First-principles data

When Hf2PbC (space group P63/mmc) is calculated with DFT-r2SCAN, the surface energy of the most stable facet and termination in the C-rich limit is 0.44 J m⁻² and the work function of the most stable termination of the lowest-energy surface in the C-rich limit is 4.79 eV.
When TiCrC₂ (titanium chromium carbide) (space group R3̄m, No. 166) (rich: C) is calculated with DFT-r2SCAN, the surface energy of the most stable facet and termination in the C-rich limit is 1.52 J m⁻² and the work function of the most stable termination of the lowest-energy surface in the C-rich limit is 4.28 eV.
We ran DFT-r2SCAN on V3CAs (space group Cmcm) and found that its surface energy of the most stable facet and termination in the C-rich limit is 1.35 J m⁻².
When Hf₃AlC₂ MAX phase is calculated with DFT-r2SCAN, the surface energy of the most stable facet and termination in the C-rich limit is 1.97 J m⁻² and the work function of the most stable termination of the lowest-energy surface in the C-rich limit is 4.28 eV.
We ran DFT-r2SCAN on Ta₃AlC₂ MAX phase and found that its surface energy of the most stable facet and termination in the C-rich limit is 2.28 J m⁻² and its work function of the most stable termination of the lowest-energy surface in the C-rich limit is 3.87 eV.